DFT results

[r2SCAN meta-GGA] ThMn2Ge2 [I4/mmm]: largest atomic moment = 3.61 μB, magnetisation = 0.00 T, size of the spin polarisation at Fermi level = 0.00 %, lead of parallel spins over the best other order = -134 meV per magnetic atom; vs experiment: ThMn2Ge2 (phase not stated): ordered moment = 1.8 μB (for Mn, 80 K, approximate, common to the compound series, neutron diffraction)
[Boltzmann equation in r2SCAN+rVV10] orthorhombic SnZrSe4 [Imm2]: share of the lattice thermal conductivity that is tunnelling between modes at 300 K by the Boltzmann equation in r2SCAN = 3.00 %, lattice thermal conductivity in r2SCAN with dispersion forces at 300 K in the worst direction = 0.86 W/(m K), mean width of the phonons, as a share of their frequency, in r2SCAN with dispersion forces at 300 K = 3.2 %
[r2SCAN with the coupling to phonons] hexagonal Cd4YBa [P6/mmm]: Sommerfeld coefficient γ in r2SCAN = 14.81 mJ/(mol K²)
[r2SCAN meta-GGA] Sr2MgWO6 [C2/m]: energy of formation = -3.02 eV/atom
[DD-r2SCANH with spin-orbit coupling] AgZn2InS4 [I-4]: excess of the least direct gap over the band gap by DD-r2SCANH = 0.00 eV
[Boltzmann equation in r2SCAN] rhombohedral Sc2SiTe [R-3m]: share of the lattice thermal conductivity that is tunnelling between modes at 300 K by the Boltzmann equation in r2SCAN = 0.78 %, mean width of the phonons, as a share of their frequency, in r2SCAN at 300 K = 0.8 %
[r2SCAN+rVV10] Bi2In3S7 [Cmc21]: shear modulus = 16 GPa, Young's modulus = 44 GPa
[r2SCAN meta-GGA] tetragonal ZnNaP [P4/nmm]: volume = 18.5 Å³/atom
[linear response in r2SCAN] tetragonal Cd2Hg [I4/mmm]: electron-phonon coupling λ in r2SCAN = 0.78
[Meep, on r2SCAN] kagome FeGe: wire-grid extinction ratio at 248 nm = 32.9 dB, wire-grid transmittance at 248 nm = 47 %
[HSE06+D3] rhombohedral ZnHgS2 [R3m] (remark: without LO-TO splitting): top optical phonon = 343 cm-1
[r2SCAN meta-GGA] orthorhombic Al2Sc5O2 [Imma]: volume = 18.3 Å³/atom
[r2SCAN+rVV10] rhombohedral Y3Se2 [R-3m]: shear modulus = 38 GPa, Young's modulus = 96 GPa
[DFT (PBEsol)] cubic In4Ni4Sr3 [I-43m]: shear modulus = 29 GPa, Young's modulus = 76 GPa
[r2SCAN meta-GGA] trigonal Bi2Mg2La [P-3m1]: energy of formation = -0.65 eV/atom
[r2SCAN+rVV10] Th2Cu2Sn [Cmmm]: energy of formation = -0.40 eV/atom
[HSE06 hybrid DFT] LiCuF2 [R-3m]: net moment = 0.00 μB/atom
[HSE06 with spin-orbit coupling where it matters, over all directions] monoclinic BiAlB2O6 [C2]: mean electron mass = 1.78 m_e
[r2SCAN+rVV10] orthorhombic Zn2HgMg2Se5 [Cmc2_1]: calculated band gap = 1.69 eV
[r2SCAN+U with the gap of HSE06, with independent particles] monoclinic V3IrO9 [C2/c]: film's extinction coefficient k at 365 nm = 1.03, film's refractive index n at 365 nm = 2.07
[r2SCAN+rVV10] Hg4BeSe5 [I-4]: density = 7.72 g/cm³, energy above competing phases = 35 meV/atom, cohesive energy = 2.39 eV/atom
[r2SCAN+rVV10] orthorhombic TaNd3O7 [Cmcm] (remark: 4f moments left out): net moment = 0.00 μB/atom
[r2SCAN meta-GGA] NaBa6 [P-1]: shear modulus = 4 GPa, Young's modulus = 11 GPa
[an independent-particle absorption spectrum (r2SCAN+rVV10, shifted to HSE06's gap)] cubic CdMg3Se4 [P-43m]: photon energy at which absorption reaches 1 per μm = 3.05 eV, long-wave birefringence by independent particles = 0.000, spread of the onset of absorption between polarisations = 0.00 eV, long-wave refractive index by independent particles = 2.17, electronic permittivity by independent particles = 4.73, calculated height of the onset of absorption above the band gap = 0.02 eV
[r2SCAN meta-GGA] monoclinic AlAg3Mg [P2_1/c]: root-mean-square Fermi velocity = 8.84 10⁵ m/s, plasma frequency along a = 5.59 eV, plasma frequency along b = 5.95 eV, plasma frequency along c = 5.73 eV
[r2SCAN with independent particles and G0W0's gap, at long wavelengths] tetragonal Ga4GeSb2Se [I-42m]: long-wave birefringence by independent particles = 0.053, long-wave refractive index by independent particles = 3.66
[PBEsol, with independent particles] Pd4Au3 [Immm], gap: HSE06, wavelength: 365, period: 100, width: 30, height: 150: film's refractive index n at 365 nm = 1.69, film's extinction coefficient k at 365 nm = 2.61
[r2SCAN meta-GGA] AgInGeSe4 [I-4]: net moment = 0.00 μB/atom
[r2SCAN meta-GGA] LaAgMg2F8 [I4/mmm]: net moment = 0.00 μB/atom
[r2SCAN meta-GGA] hexagonal Zn5La(0001) [P6/mmm]: surface energy = 1.21 J/m2
[r2SCAN meta-GGA] orthorhombic Zn5Co3 [Cmmm]: shear modulus = 56 GPa, Young's modulus = 147 GPa
[r2SCAN+rVV10] tetragonal TiScSb [I4/mmm]: net moment = 0.00 μB/atom